First-principles data

cubic RuAl (space group #221), Zn atom occupying a Ru lattice site | r2SCAN (remark: not checked against measurements) | ΔEf relative to the most stable Zn site (Ru-rich limit set by E_f = 0 for a native defect) 0.50 eV | ΔEf relative to the most stable Zn site (Al-rich limit set by E_f = 0 for a native defect) 0.00 eV | E_f − E_f,min for Zn sites at mid-range chemical potentials 0.00 eV